First-principles data

- B3P2Sb [P3m1], S substituting for P (site 4 of 4), 1 in 16: r²SCAN a 3.395 Å, lattice parameter c 16.57 Å, average bond length at the dopant site (4 nearest neighbors) 2.113 Å, relative change in volume per atom 0.184 %
- CoNi3Pt4Se16 [No. 1]: r²SCAN (remark: doubtful: it includes the strain energy of another functional's geometry) ΔE_mix vs. P1 CoPtSe4 and P1 NiPtSe4 -7.748 meV atom⁻¹
- SrAlSiN3 [No. 4], S dopant on a N site (next to 1 Al and 2 Si), 1/24 substitution: GGA-PBEsol calculated largest energy gap near the Fermi level 3.058 eV, calculated energy gap between occupied and unoccupied states 0.000 eV
- (100)-oriented CaTi2WO8 surface [No. 12], 10.5 Å thick film: LDA ionization potential 7.09 eV
- Ti5CuAl4 [No. 123]: r²SCAN lowest optical-branch frequency at the BZ center (negative for an imaginary mode) 83.51 cm^-1
- ZrAgAl [No. 107]: EAM (force field) (remark: without LO-TO splitting) highest phonon wavenumber at q = 0 (without LO–TO splitting) 229 cm^-1
- MnCoSi2 [No. 12]: HSE average volume per atom 10.2 A^3/atom
- body-centered cubic V, Ti substitutional, 12.5% Ti-doped: r²SCAN a 3.015 Å, average bond length at the dopant site (8 nearest neighbors) 2.611 Å, relative change in volume per atom 3.192 %
- La3Pt2 [No. 148], Sr dopant on a La site (10-fold site), 1/18 substitution: r²SCAN a 9.179 Å, lattice parameter c 17.32 Å, average bond length at the dopant site (10 nearest neighbors) 3.381 Å, relative change in volume per atom 0.445 %
- NiSi [Pmmn], Sb substituting for Si, 1 in 16: HSE substitution energy 2.17 eV
- Au2Al [Fm-3m], (110) surface, 8.5 Å film: HSE03 calculated electronic band gap 0.00 eV [experiment: bulk Au2Al (phase not stated): band gap 0 eV (metallic, no gap)]
- Sc3ZrGe2C2 [No. 156]: HSEsol DOS within ~0.4 eV of EF 0.206 states/eV per atom
- ordered Hf0.5Ti0.5W7 [No. 65], neutral Hf-on-W antisite (site 1 of 6), 32 atoms/cell: HSE DOS within ~0.4 eV of EF 0.460 states/eV per atom
- HfTiAuCu [No. 99]: r²SCAN+SOC DOS within ~0.4 eV of EF 0.504 states/eV per atom
- BiInF6 [R-3], (11-20) surface, 11.7 Å film: GGA-PBEsol surface energy 0.48 J/m^2
- EuBi2O4Cl [No. 123], Br dopant on a Cl site, 1/4 substitution: r²SCAN (remark: doubtful: it includes the strain energy of another functional's geometry) substitution energy 0.28 eV
- Fe2NiGa [No. 139], Si dopant on a Ga site, 1/9 substitution: r²SCAN (remark: doubtful: it includes the strain energy of another functional's geometry) substitution energy -0.54 eV
- double perovskite La2NiRuO6, Fe dopant on a Ni site, 1/4 substitution: HSE calculated largest energy gap near the Fermi level 0.519 eV, calculated energy gap between occupied and unoccupied states 0.519 eV, net magnetic moment of the simulation cell (spin only) 18 μB, largest on-site spin moment 4.101 μB
- Cs3MnCl5 [No. 140], neutral Cl self-interstitial, pure-element reservoirs, 36-atom supercell: r²SCAN+rVV10 (remark: doubtful: it includes the strain energy of another functional's geometry) formation energy E_f -0.45 eV
- ordered InP0.4Sb0.6 [No. 8], neutral P vacancy (site 1 of 2), pure-element reservoirs, 40-atom supercell: r²SCAN+D4 (remark: doubtful) formation energy E_f 2.09 eV
- layered perovskite Sr2RuO4, Y dopant on a Sr site, 1/10 substitution: MACE-MPA-0 (machine-learned potential) substitution energy -1.30 eV
- (10-10)-oriented TiNbSi surface [No. 189], 11.7 Å thick film: mBEEF DOS within ~0.2 eV of EF 0.737 states/eV per atom
- TiVSn2S8 [No. 12]: LDA DOS within ~0.4 eV of EF 0.447 states/eV per atom, spin polarization near the Fermi level 38.49 %, largest on-site spin moment 0.816 μB
- Hf4Ru7Ge6 [Im-3m], Y substituting for Hf, 1 in 8: rev-vdW-DF2 (remark: doubtful: it includes the strain energy of another functional's geometry) substitution energy 0.00 eV
- SnS2 [No. 141], As dopant on a S site, 1/16 substitution: GGA-PBEsol (remark: doubtful) net magnetic moment of the simulation cell (spin only) 0.332 μB, largest on-site spin moment 0.080 μB
- stannite Cu2HgSiTe4 [No. 121], In dopant on a Si site, 1/5 substitution: SevenNet-l3i5 (machine-learned potential) substitution energy -0.59 eV
- Pb3O4 [No. 55], Ir dopant on a Pb site (site 1 of 2), 1/12 substitution: HSE calculated largest energy gap near the Fermi level 0.913 eV, calculated energy gap between occupied and unoccupied states 0.913 eV, net magnetic moment of the simulation cell (spin only) 1 μB, largest on-site spin moment 0.586 μB [experiment: undoped Pb3O4 (red lead, P42/mbc): band gap 2.14 eV]
- rock salt CrN, F dopant on a N site, 1/16 substitution: OFR2 (remark: not the ground state) DOS within ~0.4 eV of EF 0.603 states/eV per atom, spin polarization near the Fermi level 44.78 %, net magnetic moment of the simulation cell (spin only) 35.52 μB, largest on-site spin moment 2.609 μB
- Sc2VIr5B2 [No. 127]: r²SCAN DOS within ~0.4 eV of EF 0.334 states/eV per atom, spin polarization near the Fermi level 51.18 %, largest on-site spin moment 1.194 μB
- (11-20)-oriented CoAuIn surface [No. 156], 6.7 Å thick film: GGA-PBEsol work function φ 4.62 eV
- V2Mo5 [C2/m], (100) surface, 9.6 Å film: vdW-DF3-opt1 (remark: doubtful: it includes the strain energy of another functional's geometry) surface energy 3.51 J/m^2
- Ca2CoPt3Si4 [No. 115], neutral Si vacancy (site 1 of 3), 30 atoms/cell: GGA-PBEsol DOS within ~0.4 eV of EF 0.521 states/eV per atom, spin polarization near the Fermi level 5.07 %, largest on-site spin moment 0.461 μB